{"formula": "ScTiCr₄", "sg": "I-4m2", "xc": "r2SCAN + spin-orbit coupling", "chromium orbital moment m_orb for S ∥ c [μB]": -0.016, "Cr orbital moment for magnetization along the a axis [μB]": -0.015}
{"formula": "NaNbS₂", "sg": "P6₃/mmc", "case": "valence-band holes", "xc": "r2SCAN + spin-orbit coupling", "remark": "The undoped crystal's own electrons and holes change the coefficient by 10 μV/K or more up to 10¹⁹ per cm³ at 900 K, and the second set's often at heavier doping and lower temperature too. Those values hang on the gap, and on giving electrons and holes the same relaxation time. r2SCAN usually makes a gap too narrow. HSE06 gives these bands a gap of 1.12 eV", "Seebeck coefficient (1e+18 cm⁻³ doping, 900 K) [μV/K]": 164}
{"formula": "SrAg₂SiSeS₃", "sg": "P1", "xc": "DFT-r2SCAN", "Si a-axis RMS displacement at 298 K [Å]": 0.098, "square root of the b-axis mean-square displacement of Si at 298 K [Å]": 0.097, "Si c-axis RMS displacement at 298 K [Å]": 0.099, "Se a-axis RMS displacement at 298 K [Å]": 0.120, "square root of the b-axis mean-square displacement of Se at 298 K [Å]": 0.120, "Se c-axis RMS displacement at 298 K [Å]": 0.111}
{"formula": "Sr₂CaZn", "sg": "P4mm", "xc": "DFT-r2SCAN", "atomisation energy per atom [eV/atom]": 1.88, "D(E_F) [per eV per atom]": 0.55, "unenhanced Sommerfeld coefficient γ [mJ/(mol K²)]": 5.16}
{"formula": "ordered Hf₂.₅Ti₀.₅Fe₂", "sg": "P4/mmm", "xc": "DFT-r2SCAN", "formation energy from the elements [eV/atom]": -0.1}
{"formula": "ZnVO₃", "sg": "P-1", "xc": "r2SCAN+U", "hydrostatic pressure coefficient of the energy gap [meV/GPa]": -14.9, "calculated dE_g/d ln V [eV]": 0.64, "calculated V(∂E_g^dir/∂V) [eV]": 1.62, "bulk modulus of elasticity [GPa]": 42.8}
{"formula": "Al(OH)₃", "sg": "P2₁2₁2₁", "case": "300 K", "experimental value": "Al(OH)3 (gibbsite, P21/c): thermal conductivity 2.6 W/(m K) (polycrystal, 298 K)", "xc": "DFT-r2SCAN", "phononic part of the thermal conductivity for heat flow along the crystallographic a axis [W/(m K)]": 16, "lattice thermal conductivity along the b axis [W/(m K)]": 17, "lattice thermal conductivity κ_l in the c direction [W/(m K)]": 18}
{"formula": "SrCaAu₂Bi₂", "sg": "P-3m1", "xc": "r2SCAN+rVV10", "gold electric field gradient (V_zz) [×10²¹ V/m²]": 29.1, "gold electric field gradient (EFG) asymmetry parameter": 0.00, "unsigned quadrupole coupling constant (QCC) of Au [MHz]": 385, "frequency of the uppermost Au NQR line [MHz]": 192}
{"formula": "RbCaFe₄As₄", "sg": "P4/mmm", "xc": "r2SCAN + spin-orbit coupling", "iron orbital moment m_orb for S ∥ c [μB]": 0.068, "Fe orbital magnetic moment (spin quantization axis along [1 −1 0]) [μB]": 0.067}
{"formula": "RbCoRhSe₃", "sg": "P2₁/m", "xc": "DFT-r2SCAN", "remark": "With all its spins parallel, the crystal lies 71 meV per spin above this order in r2SCAN, which is far more than in the model. So its spins don't follow the model, and none of these values can be relied on", "Θ_CW [K]": 5.6}
{"formula": "SrCa₂YRh", "sg": "P4/mmm", "xc": "DFT-r2SCAN", "magnetization M [μ_B/atom]": 0.1}
{"formula": "Ca₃Mn₄Ge₄", "sg": "I-43m", "xc": "r2SCAN + spin-orbit coupling", "Mn orbital moment for magnetization along the b axis [μB]": 0.011, "Mn orbital moment for magnetization along the a axis [μB]": 0.014}
{"formula": "V2NiRu", "sg": "P4/mmm", "xc": "r2SCAN + spin-orbit coupling", "magnetocrystalline anisotropy K [MJ/m³]": -0.043, "magneto-crystalline anisotropy energy E_MCA [meV per magnetic atom]": -0.0068}
{"formula": "VCr₂Si₆", "sg": "C222", "xc": "r2SCAN + spin-orbit coupling", "magnetocrystalline anisotropy K [MJ/m³]": 0.018, "magneto-crystalline anisotropy energy E_MCA [meV per magnetic atom]": 0.0062}
{"formula": "Ge₂As₂Te₅", "sg": "P-3m1", "case": "valence-band holes", "xc": "r2SCAN + spin-orbit coupling", "remark": "The undoped crystal's own electrons and holes change the coefficient by 10 μV/K or more up to 10¹⁸ per cm³ at 300 K, up to 10¹⁹ at 600 K and up to 10²⁰ at 900 K, and the second set's often at heavier doping and lower temperature too. Those values, of which some even have their sign reversed, hang on the gap, and on giving electrons and holes the same relaxation time. r2SCAN usually makes a gap too narrow. HSE06 gives these bands a gap of 0.37 eV", "Seebeck coefficient (1e+18 cm⁻³ doping, 900 K) [μV/K]": -11, "Seebeck coefficient (1e+19 cm⁻³ doping, 900 K) [μV/K]": 17}
{"formula": "NiVTe", "sg": "P-3m1", "xc": "r2SCAN + spin-orbit coupling", "magnetocrystalline anisotropy K [MJ/m³]": 0.027, "magneto-crystalline anisotropy energy E_MCA [meV per magnetic atom]": 0.0092}